wakefieldite (O4VY) by r²SCAN => self-trapped electron level depth 1.28 eV, E_ST (electron) 0.39 eV, small electron polaron binding energy on a metal or metalloid site 0.39 eV
O5STi (space group Pnma, orthorhombic) by r²SCAN => self-trapped electron level depth 0.87 eV, E_ST (electron) 0.41 eV, E_CBM − E_level for an electron self-trapped on titanium 0.87 eV
Ca3V2O8 (calcium vanadium oxide) (space group C2/m, monoclinic) by r²SCAN => self-trapped electron level depth 2.01 eV, E_ST (electron) 0.84 eV, small electron polaron binding energy on a metal or metalloid site 0.84 eV
Ba4Ta2O9 (barium tantalum oxide) (space group P6_3/m, hexagonal) by r²SCAN => self-trapped electron level depth 1.85 eV, E_ST (electron) 0.61 eV, E_CBM − E_level for an electron self-trapped on tantalum 1.85 eV